amorphous gallium-zinc oxide (2:1 Ga:Zn), Zn atom (bonded to 4 O; 3.29 Å from the defect) at interstitial H (charge -1; as H on metal; nearest metals Ga at 1.5 Å, Ga at 3.3 Å, Zn at 3.3 Å, Ga at 3.3 Å and Ga at 3.4 Å) | HSE06 on r²SCAN geometries (remark: such values missed their lab check; a learned potential made the glass; usually not the lowest form at this charge; includes a lasting rearrangement of the glass) | ⁶⁷Zn quadrupole coupling constant (C_Q) 28.8 MHz
amorphous gallium-zinc oxide (1:2 Ga:Zn), Zn atom (neighbours O at 1.90, 1.90, 1.98 and 2.28 Å; nearest metal Ga at 2.92 Å; 2.72 Å from the defect) at interstitial H (charge +1; as a hydroxyl; nearest metals Ga at 2.4 Å, Zn at 2.5 Å, Zn at 2.5 Å, Zn at 2.7 Å and Zn at 2.7 Å) | LAK on r²SCAN geometries (remark: such values missed their lab check; a learned potential made the glass; includes a lasting rearrangement of the glass) | ⁶⁷Zn quadrupole coupling constant (C_Q) 39.9 MHz | EFG asymmetry parameter η 0.49
amorphous gallium-zinc oxide (1:5 Ga:Zn), Zn atom (bonded to 4 O; 3.23 Å from the defect) at interstitial H (charge -1; as H on metal; nearest metals Zn at 1.6 Å, Ga at 2.6 Å, Zn at 2.7 Å, Zn at 3.0 Å and Ga at 3.0 Å) | LAK on r²SCAN geometries (remark: such values missed their lab check; a learned potential made the glass; usually not the lowest form at this charge; includes a lasting rearrangement of the glass) | ⁶⁷Zn quadrupole coupling constant (C_Q) 23.3 MHz
non-crystalline In–Ga–Zn oxide with [In]:[Ga]:[Zn] = 1:3:6, Zn atom (bonded to 4 O; 3.10 Å from the defect) at interstitial H (charge -1; as H on metal; nearest metals Zn at 1.6 Å, Zn at 1.7 Å, Zn at 2.9 Å, Zn at 3.1 Å and Zn at 3.2 Å) | HSE06 on r²SCAN geometries (remark: such values missed their lab check; a learned potential made the glass; usually not the lowest form at this charge; includes a lasting rearrangement of the glass) | ⁶⁷Zn quadrupole coupling constant (C_Q) 15.8 MHz
amorphous indium-zinc oxide (1:2 In:Zn), Zn atom (bonded to 4 O at 1.89 to 2.03 Å) (the lower in coupling of 2 such), defect-free, melt-quenched sample 7 | r²SCAN (remark: such values missed their lab check; a learned potential made the glass) | ⁶⁷Zn quadrupole coupling constant (C_Q) -17.5 MHz | EFG asymmetry parameter η 0.48
non-crystalline In–Ga–Zn oxide with [In]:[Ga]:[Zn] = 3:1:2, Zn atom (bonded to 4 O; 3.38 Å from the defect) at an O vacancy holding two H (charge 0; as two H on metals; the missing O was bonded to 1 In and 2 Zn; nearest metals Zn at 2.0 Å, In at 2.0 Å, Zn at 2.3 Å, In at 3.2 Å and Ga at 3.5 Å) | r²SCAN (remark: such values missed their lab check; a learned potential made the glass) | ⁶⁷Zn quadrupole coupling constant (C_Q) -30.6 MHz | EFG asymmetry parameter η 0.63
amorphous In-Zn oxide (In:Zn = 5:1), Zn atom (bonded to 5 O; to 4 O without the defect; 2.65 Å from the defect) at an O vacancy holding one H (charge +1; as H on metal; the missing O was bonded to 2 In and 1 Zn; nearest metals Zn at 1.9 Å, In at 2.2 Å, In at 2.6 Å, Zn at 2.7 Å and In at 3.3 Å) | LAK on r²SCAN geometries (remark: such values missed their lab check; a learned potential made the glass; includes a lasting rearrangement of the glass) | ⁶⁷Zn quadrupole coupling constant (C_Q) -20.0 MHz
non-crystalline In–Ga–Zn oxide with [In]:[Ga]:[Zn] = 5:1:6, Zn atom (bonded to 4 O at 1.94 to 2.02 Å), defect-free, melt-quenched sample 5 | r²SCAN (remark: such values missed their lab check; a learned potential made the glass) | ⁶⁷Zn quadrupole coupling constant (C_Q) 22.4 MHz | EFG asymmetry parameter η 0.16
non-crystalline In–Ga–Zn oxide with [In]:[Ga]:[Zn] = 1:1:4, Zn atom (neighbours O at 1.92, 1.93, 1.97 and 1.99 Å; nearest metal Zn at 2.90 Å; 2.46 Å from the defect) at interstitial H (charge +1; as a hydroxyl; nearest metals Zn at 2.4 Å, Zn at 2.5 Å, Zn at 2.5 Å, Zn at 2.7 Å and In at 3.2 Å) | LAK on r²SCAN geometries (remark: such values missed their lab check; a learned potential made the glass) | ⁶⁷Zn quadrupole coupling constant (C_Q) 15.3 MHz | EFG asymmetry parameter η 0.79
glassy InGaZnO4, Zn atom (bonded to 4 O; 3.57 Å from the defect) at an O vacancy with one H 2.6 Å away (charge -1; as H on metal; the missing O was bonded to 1 In, 1 Ga and 1 Zn; the metals nearest to the vacant site are In at 1.5 Å, Ga at 1.6 Å, Ga at 2.6 Å, Ga at 3.5 Å and Ga at 3.6 Å) | HSE06 on r²SCAN geometries (remark: such values missed their lab check; a learned potential made the glass; the structure isn't a minimum in HSE06; metals trap two of the electrons, and in HSE06 such forms are almost never as stable as charge +1) | ⁶⁷Zn quadrupole coupling constant (C_Q) 22.6 MHz
amorphous Ga-Zn oxide (Ga:Zn = 1:1), Zn atom (bonded to 4 O; 3.28 Å from the defect) at an O vacancy (charge 0; the missing O was bonded to 2 Ga and 1 Zn; nearest metals Ga at 1.4 Å, Zn at 1.8 Å, Ga at 2.0 Å, Zn at 3.1 Å and Zn at 3.2 Å) | LAK on r²SCAN geometries (remark: such values missed their lab check; a learned potential made the glass) | ⁶⁷Zn quadrupole coupling constant (C_Q) -27.5 MHz
non-crystalline In–Ga–Zn oxide with [In]:[Ga]:[Zn] = 2:1:3, Zn atom (bonded to 4 O at 1.94 to 2.00 Å), defect-free, melt-quenched sample 7 | HSE06 on r²SCAN geometries (remark: such values missed their lab check; a learned potential made the glass) | ⁶⁷Zn quadrupole coupling constant (C_Q) -12.5 MHz